formula & symmetry & case & theory & remark & ε(0) & lab value \\
\hline
Cs2UO2Cl4 & C2/m & - & DFT-r2SCAN & - & 6.1 & - \\
In2Al3PAs4 & Imm2 & - & DFT-PBEsol & doubtful & 13.4 & - \\
wurtzite LiBr & - & - & DFT-PBEsol & - & 4.8 & LiBr (Fm-3m): static permittivity = 13.2 (table mostly at 300 K) \\
MgPb3Se4 & P-43m & - & DFT-PBEsol & doubtful & 11.2 & - \\
CaLu2O4 & Fd-3m & - & DFT-PBEsol & - & 14.0 & - \\
Ba10N4SeS3 & P1 & - & DFT-PBEsol & doubtful & 22.6 & - \\
GaNbO4 & Pnc2 & - & DFT-PBEsol & - & 26.2 & - \\
BaRhO6I & P312 & - & DFT-PBEsol & - & 11.1 & - \\
RbAlF4 & P4/mbm & - & DFT-PBEsol & - & 7.0 & - \\
A-type Sc2O3 & - & - & DFT-PBEsol & - & 25.9 & Sc2O3 (Ia-3): static permittivity = 14.5 \\
Ag2AlInO4 & P2/m & - & DFT-PBEsol & doubtful & 10.2 & - \\
NaBaAgTiS4 & I-4 & - & DFT-PBEsol & doubtful & 13.5 & - \\
UBi2O6 & P-3m1 & +2% (0001) biaxial strain & DFT-r2SCAN & - & 49.0 & - \\
InAlO3 & R3c & -2% (10-10) biaxial strain & DFT-r2SCAN & - & 13.0 & - \\
Mg2CdZnO4 & Pm & - & DFT-PBEsol & - & 7.9 & - \\
CdTiN2 & I-42d & - & DFT-PBEsol & - & 15.7 & - \\
C16H22Br6F2As2Sn & P-1 & - & r2SCAN+D3(BJ) & - & 4.3 & - \\
InAl3N4 & Pm & +2% (001) biaxial strain & DFT-PBEsol & - & 9.9 & - \\
Si2CO6 & C2 & +1% biaxial strain in the (001) plane & DFT-PBEsol & - & 5.6 & - \\
ZrTiO4 & I41md & at 3 GPa & DFT-PBEsol & - & 124.1 & ZrTiO4 (phase not stated) at ambient pressure: static permittivity = 39.9 (ceramic, furnace-cooled (low) form) \\
Li2SiO3 & Cmc21 & - & DFT-PBEsol & - & 6.3 & static permittivity = 6.7 (1 kHz to 10 MHz) \\
BaTiV2O8 & P-3m1 & - & DFT-PBEsol & - & 20.6 & - \\
HfZrO2Se2 & Pmm2 & under an applied pressure of 6 GPa & DFT-PBEsol & doubtful & 42.2 & - \\
HfZrO4 & I41/a & -1% (001) biaxial strain & DFT-PBEsol & - & 43.2 & Hf0.5Zr0.5O2 (alloy, mixed orthorhombic/tetragonal): static permittivity = 61 (298 K, 10 nm ALD film, oxygen-deficient (0.1 s ozone dose), 1 kHz, zero bias, small-signal capacitance) \\
SrCdSSe & R3m & - & DFT-PBEsol & - & 18.6 & - \\
HfSn3O8 & Cmmm & -0.75% (100) biaxial strain & DFT-PBEsol & - & 14.2 & - \\
Cs2SiF6 & Fm-3m & on the lattice of Cs2GeF6 & DFT-r2SCAN & - & 5.3 & - \\
CaTeO4 & I41/a & - & DFT-PBEsol & - & 16.6 & - \\
MgZnO2 & Pmmn & - & DFT-PBEsol & - & 16.0 & - \\
Cs2YScS4 & P-3m1 & - & DFT-PBEsol & - & 14.2 & - \\
SnPtO4 & I41md & - & DFT-PBEsol & doubtful & 13.5 & - \\
Rb2CaMgSb2 & P-4m2 & - & DFT-PBEsol & doubtful & 11.9 & - \\